Calculated properties

* Mn6Fe4Ge5Si in P1: r2SCAN shear modulus G 54 GPa, Young's modulus 140 GPa
* Eu1 La1 N3 in #63: r2SCAN shear modulus G 61 GPa, Young's modulus 153 GPa